SnZnO₂ in No. 6 by DFT-PBE => hole mass (harmonic mean over directions) 2.363 m_e
Ba₄Y₂ScSbSe₁₀ in No. 8 by PET-OMat-S (machine-learned potential) (remark: without LO-TO splitting) => highest zone-center phonon frequency 300 cm⁻¹
PtAs2 in Pa-3 by rSCAN => calculated band gap 0.37 eV [experimental value: band gap 0.8 eV (thermal gap)]
ordered Co₂Hf₀.₅Zr₀.₅Si₂ in No. 65 by PET-OMat-S (machine-learned potential) => lowest optical phonon at the zone centre (negative if imaginary) 98.35 cm⁻¹